* clean (100) surface of TiN, reaction acetone → C3H6O* (in which its C bonds to the surface's N), 1.16 nm² of surface per supercell: r2SCAN+rVV10 Bader charge of the reacting Ti atom at the transition state 1.96 e, Bader charge of the reacting N atom at the transition state -1.64 e, Bader charge of the reacting C atom at the transition state 0.91 e, Bader charge of the reacting O atom at the transition state -1.25 e